Computed values

The reaction RuO4 → RuO4* (with its Ru=O added across a bond of the surface's Si, which opens) on a-SiO2 (F coverage: 4.1 nm⁻²) (1.45 nm² cell, gas at 10 Pa) was studied in transition-state theory on optB88-vdW//r²SCAN+rVV10 (remark: r2SCAN+rVV10 missed its lab check on sticking probabilities; a higher saddle may lie on the way; an unconfirmed saddle; one patch of a glass that a learned potential made; the product can fall back, so it assumes a further step that takes 1 s; the product is barely a minimum; the slab has a lower form; with estimated vibrations), where its log10 of the net turnover frequency in s⁻¹ at 150 °C, neglecting competing reactions equals -19.2, its log10 of the net turnover frequency in s⁻¹ at 250 °C, neglecting competing reactions equals -17.9, its log10 of the net turnover frequency in s⁻¹ at 350 °C, neglecting competing reactions equals -17.0 and its log10 of the net turnover frequency in s⁻¹ at 450 °C, neglecting competing reactions equals -16.4.